Calculated properties

tetragonal zirconia(001) on top of rhombohedral antimony triiodide (10-11), lattice match 2 by r²SCAN+rVV10 -> ideal work of separation (W_sep) 0.360 J m-2, closest atomic contact across the interface 2.32 Å, interface dipole -0.0609 eV
tetragonal Ga2AsP(112) [zincblende (110)]/orthorhombic bismuth metasilicate (110) junction by r²SCAN+rVV10 with HSE06 band edges -> valence band step from Bi2SiO5 to Ga2AsP 2.39 eV, conduction band step from Bi2SiO5 to Ga2AsP 0.415 eV
Pm-3m SrTiO3(100) on Pbca ZnSb(100) by r²SCAN+rVV10 -> ideal work of separation (W_sep) 0.397 J m-2, closest atomic contact across the interface 2.13 Å, interface dipole -2.07 eV
cubic TbHg(100)/cubic barium oxide (100) Schottky contact by r²SCAN+rVV10 with HSE06 band edges (remark: this method failed a lab check: a barrier's change between two metals on one substrate; 4f levels left out) -> Schottky barrier to the conduction band -0.0163 eV, Schottky barrier to the valence band 3.24 eV